Formula, System, Functional, Remark, "Electronic energy of the transition state relative to the separated reactants (2 Ge-O bonds form, Ge-Ge breaks, O-O breaks and H transfer) [kJ/mol]"
the aqueous oxidation of the Ge-Ge bond of GeH3-GeH3 (a cluster model of germanium) by peracetic acid, "3 further explicit waters, etchant at 1 mol/L, one-step oxidation", ωB97M-V/SMD//B3LYP-D4, "this method missed its lab check; probably too high, as this functional overestimates saddles with a long O-O bond", 109.1